Calculated properties

## Os + Tl system (two neutral atoms in free space), lowest electronic state obtained, classical binary collision, repulsive part of the potential only, thallium on osmium at rest, incident energy in the lab frame
scalar-relativistic r²SCAN results
remark: not checked against measurements
nuclear stopping cross section per target atom at a projectile energy of 207 eV: 615 eV Å²
nuclear stopping cross section per target atom at a projectile energy of 622 eV: 1220 eV Å²
nuclear stopping cross section per target atom at a projectile energy of 2074 eV: 2400 eV Å²
nuclear stopping cross section per target atom at a projectile energy of 6223 eV: 4200 eV Å²